* Ir in Fm-3m, No. 225, substitutional Mg (Ir site) at the 1/2⟨110⟩ dislocation of edge character, Burgers vector 1/2⟨110⟩, line along ⟨112⟩, glide plane (111), one defect per 9.4 Å of line: DFT-PBEsol (remark: the same calculation in r2SCAN missed its lab check in other metals) dislocation binding energy E_b (E_b > 0 means attraction) 0.77 eV
* slab model of the antipolar orthorhombic Pbca Hf0.5Zr0.5O2 (100) surface (free-standing, 6 cation layers), indexed on a 10.0 × 5.2 × 5.1 Å cell, Hf and Zr in alternate planes, with 2 × (O replaced by 2 F) on each face per 27 Å² cell: one-shot HSE06 on r2SCAN+rVV10 orbitals and geometries (remark: not checked against measurements; the k-mesh can miss a band edge) χ (bulk CBM, two-surface average) 3.02 eV
* MoHI3* + H* → MoI3* + H2* step on the (110) surface of Mo: RPBE//rev-vdW-DF2 (remark: this method puts whole depositions too far uphill; a bond is so stretched that an adsorbate may be little more than its pieces) ΔE of reaction with adsorbates at infinite separation 0.82 eV
* clean Ge(001)-2×1, reaction SiH4(g) → SiH3* + H* (dissociative adsorption) at the two atoms of one dimer (bare Ge and bare Ge), 2.56 nm² cell: r2SCAN+rVV10 d_Si-Ge (new bond, final state) 2.37 Å, d_H-Ge (new bond, final state) 1.54 Å
* 2×1-reconstructed Si(001) with rebonded SB steps, otherwise H-terminated, reaction SiHCl3(g) → SiHCl2* + Cl* (dissociative adsorption) at the two atoms of the upper terrace's last dimer (bare Si and bare Si), 4.73 nm² cell: r2SCAN+rVV10 (remark: a bare dimer is flat rather than buckled in some state) ZPE(TS) − ZPE(adsorbed state) -0.01 eV, ZPE correction to the apparent activation barrier, measured from the separated reactants -0.01 eV, ZPE shift of the initial-state adsorption energy (before reaction) 0.00 eV, zero-point vibrational energy (ZPVE) correction to the reaction energy of the product relative to the separated reactants 0.02 eV
* Si0.5Ge0.5(100), with OH on each dimer's Si and H on its Ge, on alternate sides of the row, band of the O-H stretch of OH bonded to Si (4 modes per cell), 1.2 nm² cell: r2SCAN+rVV10 (remark: not checked against measurements; this method's intensities are noisy on Si and Ge, and weak ones by twofold or more; one random arrangement of the alloy) out-of-plane IR intensity per cell 63 km/mol
* adsorbate-free Ru (0001) facet, C atom (in C5H5; bonded to H and 2 C, and to 2 Ru of the surface) of the adsorbed product of the step RuCp2 → Ru(C5H5)* + C5H5*, coverage 0.99 per nm²: r2SCAN+rVV10 (remark: the product may have lower forms) C-H bond distance 1.09 Å, bond length d(C-C) 1.45 Å, shortest C–Ru bond length to the surface 2.50 Å, max. C-Ru bond length (adsorbate-substrate) 2.53 Å, perpendicular height above the outermost heavy atom of the adsorbate-free substrate 2.1 Å
* TiC in Fm-3m, randomly placed O atoms on C sites, 12.0 per 100 lattice sites, or 24% of the C sites, atoms at rest, averaged over directions: r2SCAN + Kubo-Greenwood on PBEsol geometries (remark: not checked against measurements) residual resistivity ρ_0 57.9 μΩ cm, residual electrical resistivity normalized by defect concentration 4.8 μΩ cm per % of sites
* near-interface V_N in a pseudomorphic Al0.25Ga0.75N/GaN(0001) heterostructure, 3.6 Å into the GaN from interface 2, the N face, (000-1), of GaN against Al0.25Ga0.75N, at a site bonded to 4 Ga: hybrid DFT (HSE06) (remark: one site in one model; a metastable level; this method missed its lab check) defect transition level above the valence band of GaN for charge +2 → +1, without lattice relaxation after the transition 1.36 eV, relaxation energy after the vertical transition from charge +2 to +1 0.95 eV, defect transition level above the valence band of GaN for charge +1 → +2, without lattice relaxation after the transition -0.38 eV, relaxation energy after the vertical transition from charge +1 to +2 0.79 eV, ΔQ (+2/+1) 3.7 amu^½ Å
* reaction Al(CH3CH(CH2)CH3)(EtCp)* → Al(CH3CH(CH2)CH3)* + (EtCp)* on Al-terminated RuAl(100): r2SCAN+rVV10//rev-vdW-DF2 (remark: the same calculation in rev-vdW-DF2 missed its lab check) activation barrier relative to the adsorbed reactant 1.37 eV
* α-PbO2-type TiO2 with 2 La and 1 Mo both substituting for Ti per 8 formula units, lowest arrangement found, stress-free, space group P1: r2SCAN+rVV10 (remark: not checked against measurements; the α-PbO2-type cell is partly reconstructed; the α-PbO2-type cell's phonons weren't tested) mean distance between titanium and its coordinating neighbours 1.925 Å, CN_eff(Ti) 5, mean distance between molybdenum and its coordinating neighbours 1.869 Å, CN_eff(Mo) 4.9, mean distance between lanthanum and its coordinating neighbours 2.461 Å, CN_eff(La) 7.6
* interstitial H near the interface of SiO2 on the polar faces of GaN, 0.1 Å into the amorphous SiO2 from interface 2, the N face, (000-1), of GaN against SiO2, bonded to 1 N at charge +1, bonded to 1 Si at charge -1: hybrid DFT (HSE06) (remark: one site in one model) net spin magnetic moment in charge state -1 0.00 μB, length of the shortest bond formed by the H atom, with Si, charge state -1 1.436 Å, intrinsic atomic orbital (IAO) partial charge of H in charge state -1 -0.20 e
* low-density a-InGaZnO4 (ρ = 5.53 g/cm³), O atom (bonded to 1 In, 1 Ga and 1 Zn; 3.28 Å from the defect) at an O vacancy holding one H (charge +1; as H on metal; the missing O was bonded to 3 In and 1 Ga; nearest metals Ga at 1.9 Å, In at 2.3 Å, In at 2.4 Å, In at 2.5 Å and In at 3.0 Å): HSE06 on r2SCAN geometries (remark: such values missed their lab check; a learned potential made the glass) ¹⁷O quadrupolar coupling constant C_Q 4.26 MHz
* wurtzite AlN, silicon-on-nitrogen substitution, charge +2, spin 3/2, about C3v symmetry, nucleus: Si with 4 Al at 2.39 to 2.42 Å, part of the defect and with the most spin: hybrid DFT (HSE06) (remark: the isotropic part lacks core polarization) ²⁹Si a_iso -29.0 MHz, axial component b of the ²⁹Si hyperfine tensor (A∥ = a + 2b) 0.64 MHz
* amorphous Al2O3 with 7.2 F atoms/nm², Cl atom (bonded to H, and to Al of the surface; donating an H bond to F) of intact adsorbed HCl, coverage 0.90 per nm²: r2SCAN+rVV10 (remark: one small patch, and a learned potential made the glass; the surface is metastable, as it has a lower form; a bond of the surface opens) Cl-H bond distance 1.36 Å, Cl(adsorbate)-Al(surface) bond distance 2.48 Å, H···F distance as donor D in D–H···F 1.54 Å, perpendicular height above the outermost heavy atom of the adsorbate-free substrate 0.6 Å
* β-Ga2O3, arsenic-on-oxygen substitution, on the O site with 4 Ga neighbours at a mean 2.01 Å, net spin 1 μB at charge +4 and 0 μB at charge +3: HISS (remark: it has rearranged away from the named sites; one charge is never the lowest (negative U); an unsure charge correction; the host also self-traps holes; such values missed their lab check) vertical PL energy, valence band hole captured by the defect at q = +3 0.62 eV, E_abs for hole photoemission to the valence band from q = +4 (vertical) 4.00 eV